r2SCAN run on intermetallic Mg₃RhCu₂ in #123 finished: single-crystal elastic constant C11 = 131 GPa, single-crystal elastic constant C12 = 70.0 GPa, single-crystal elastic constant C13 = 73.0 GPa, single-crystal elastic constant C33 = 109 GPa, single-crystal elastic constant C44 = 69.0 GPa, single-crystal elastic constant C66 = 73.7 GPa
r²SCAN+U run on BaMnGaF7 in C2/c finished: single-crystal elastic constant C46 = -5.7 GPa
r2SCAN run on PtCu2Al6 in Immm finished: single-crystal elastic constant C11 = 191 GPa, single-crystal elastic constant C12 = 86.3 GPa, single-crystal elastic constant C13 = 67.5 GPa, single-crystal elastic constant C22 = 181 GPa, single-crystal elastic constant C23 = 86.4 GPa, single-crystal elastic constant C33 = 195 GPa
r²SCAN+rVV10 run on bismuth palladium fluoride Bi₂PdF₈ in #12 finished: single-crystal elastic constant C44 = 55.2 GPa, single-crystal elastic constant C55 = 29.9 GPa, single-crystal elastic constant C66 = 39.2 GPa, single-crystal elastic constant C15 = -27.2 GPa, single-crystal elastic constant C25 = -8.7 GPa, single-crystal elastic constant C35 = -17.1 GPa